| compound | space group | case | theory | result |
|---|---|---|---|---|
| LuSbO4 | P2_1/c, #14 | - | DFT (PBEsol) | E_f -2.39 eV/atom |
| tetragonal PbTiO3 | P4mm | +2% biaxial strain in the (100) plane | DFT (r2SCAN) | E_strain 4.163 meV per atom; half-trace of the in-plane stress tensor (compression negative) 2.417 GPa |